Calculated properties

- tetragonal Ni₄P₂Ta in P4₂/mnm: r2SCAN meta-GGA volumetric mass density 9.85 g/cm³, E_compound − E_competing phases 2 meV/atom, cohesive energy 5.36 eV/atom, density of states at the Fermi level 0.62 per eV per atom
- Na2PbTiO4 in C2, no spin: r2SCAN meta-GGA E_f -2.25 eV/atom
- tetragonal Ag₂CdO₂ in P4₁2₁2: HSE06 hybrid DFT magnetic moment 0.00 μ_B/atom
- Na5AgBi2 in I-42d: r2SCAN+rVV10 shear modulus 11 GPa, elastic modulus 29 GPa
- hexagonal Rh₃Sc₂Sn₃ in P6₃/mcm: r2SCAN meta-GGA volume per atom 19.1 A^3/atom
- hexagonal BiGdO₆Ra₂ in P6₃mc: r2SCAN meta-GGA E_f -2.47 eV/atom
- monoclinic B₂O₄Sr in C2: r2SCAN+rVV10 shear modulus 39 GPa, elastic modulus 101 GPa
- Li23Mn11SbO36 in C2: r2SCAN+U volume per atom 8.4 A^3/atom
- monoclinic CuFFeH₂O₃ in Cc: HSE06 hybrid DFT calculated min. direct gap 3.64 eV
- CuAl2O4 in Fd-3m: r2SCAN meta-GGA (remark: the magnetic order is undecided) magnetic moment 0.00 μ_B/atom
- tetragonal Co₃Fe₂Mn₂Ni in P4/mmm: GGA-PBE magnetic moment 2.29 μ_B/atom
- orthorhombic F₈Sc₂Sn in Cmc2₁: r2SCAN+rVV10 magnetic moment 0.00 μ_B/atom
- LiTlMgTe2 in I-4m2: HSE06 hybrid DFT calculated bandgap energy 2.25 eV
- tetragonal Ba₂O₆OsSc in P4/mmm: r2SCAN meta-GGA calculated bandgap energy 0.55 eV
- hexagonal PSeYZn in P6₃mc: r2SCAN+rVV10 E_compound − E_competing phases 31 meV/atom
- hexagonal OsPTi in P6̄2m: GGA-PBEsol magnetic moment 0.00 μ_B/atom
- hexagonal NaPSn in P6₃mc: HSE06 hybrid DFT calculated min. direct gap 1.72 eV
- tetragonal Br₅MnRb₂ in P4/mmm: r2SCAN meta-GGA energy of antiparallel relative to parallel spins with identical cell and atomic positions -49.6 meV per magnetic atom, change in the magnetic energy difference (antiparallel minus parallel) per 1% volume increase -1.40 meV per magnetic atom, volume expansion with ferromagnetically aligned spins relative to antiferromagnetically aligned spins -0.62 %, ratio of local moment magnitudes in the ferromagnetic state to those in the antiferromagnetic state 1.02
- cubic FeKO₃ in Fd3̄m, double counting: following, kelvin: 600: PBEsol+DMFT at 600 K proportion of states on the magnetic ions at the poorer edge of the DMFT band gap, defined as 0 if the gap is absent or set by a broad band 19 %
- BaMnO4 in I41/a: r2SCAN+U volumetric mass density 4.56 g/cm³, E_compound − E_competing phases 104 meV/atom, density of states at the Fermi level 0.09 per eV per atom [experiment: BaMnO4 (Pnma): density 4.85 g/cm³]
- rhombohedral CrLiMn₂O₆ in R3: r2SCAN+U volumetric mass density 4.74 g/cm³
- hexagonal Li₂NaP in P6₃/mmc: r2SCAN meta-GGA magnetic moment 0.00 μ_B/atom
- ZrPdSb in Pnma: r2SCAN meta-GGA shear modulus 34 GPa, elastic modulus 95 GPa
- tetragonal Ca₂CuLiPb₅ in P4/mmm: GGA-PBE volumetric mass density 7.59 g/cm³, E_compound − E_competing phases 155 meV/atom, cohesive energy 2.80 eV/atom, density of states at the Fermi level 0.48 per eV per atom